Simulation summary

- Si₃C₅, sheet: PBEsol IP 5.0 eV